Calculated properties

Within PBE+D3(BJ), Zn substituting for Ga (next to 1 As and 3 Sb) in Ga2Al3As4Sb [Cm] (1 in 6) (remark: doubtful: it includes the strain energy of another functional's geometry) is found to have a substitution energy of 0.3 eV.